compound, symmetry, case, theory, remark, result
MnPd4Zn, P21/m, "(010) surface, 6.2 Å film", DFT-r2SCAN, not the ground state, net moment 0.8 μB/atom
WIrO4, Cmmm, "(010) surface, 13.3 Å film", DFT (LDA), -, surface energy 1.3 J/m2